DFT results

rhombohedral AlO₃V (space group R32); LAK; density of states within about 0.2 eV of the Fermi level 0.528 states/eV per atom; spin polarisation near the Fermi level 100 %; largest spin moment on one atom 1.866 μB
Lu2ScAlO6 (space group R3); DFT (PBE) (remark: doubtful: it includes the strain energy of another functional's geometry); energy of formation -3.29 eV per atom
rhombohedral O₃Rb₂Sn₂ (space group R3̄m); r2SCAN meta-GGA; lowest optical phonon at the zone centre (negative if imaginary) 58.55 cm⁻¹
orthorhombic CN₃Ta₂Ti₂ (space group Pmm2); rSCAN (remark: doubtful: it includes the strain energy of another functional's geometry); energy of formation -1.43 eV per atom
hexagonal N₃NbTaV (space group P6̄); DFT (PBE) (remark: doubtful); density of states within about 0.2 eV of the Fermi level 0.185 states/eV per atom
monoclinic Mo₂S₃Se (space group P2₁/m), under biaxial strain of -1.2% in the (001) plane; rev-vdW-DF2; volume 18.2 Å³ per atom
monoclinic Au₃In₂Sn₂ (space group C2/m); WC (remark: doubtful: it includes the strain energy of another functional's geometry); energy of formation -0.14 eV per atom
monoclinic Ge₃Sn (space group C2/m); WC; density of states within about 0.4 eV of the Fermi level 0.084 states/eV per atom
orthorhombic Ge₂NiPd (space group Pmn2₁), under biaxial strain of +2.25% in the (001) plane; r2SCAN meta-GGA; lattice constant a 3.602 Å; lattice constant b 5.677 Å; lattice constant c 5.903 Å; density 8.539 g/cm³; mean distance to the nearest neighbour 2.422 Å; shortest distance from Pd to its first shell of neighbours 2.415 Å
rhombohedral Ga₂Se₂Te (space group R3m); MACE-MPA-0 (machine-learned potential) (remark: doubtful: it includes the strain energy of another functional's geometry); energy of formation -0.36 eV per atom
tetragonal BaCa₂OPb (space group P4/mmm), under biaxial strain of +1% in the (100) plane; DFT (PBEsol); volume 26.1 Å³ per atom
VNbO4 (space group Cmmm); DFT (PBEsol); volume 10.8 Å³ per atom